| Compound | Space group | Theory | Bulk modulus [GPa] |
|---|---|---|---|
| HfPdNi | I4mm | PET-OMat-S (machine-learned potential) | 154 |
| CdSnZn2Te4 | C2/m | HSE06 | 54 |
| AlGaPN | P3m1 | PET-OMat-S (machine-learned potential) | 99 |
| MgZn5CdSe7 | Cm | PBEsol | 60 |